Simulation summary

According to r2SCAN meta-GGA, Sc₂Cu₃Ga (Fmmm) has a CIE L* of 78, a CIE 1976 a* coordinate of 8, a CIELAB yellow-blue coordinate b* of 9 and a C* (CIELAB color) of 12.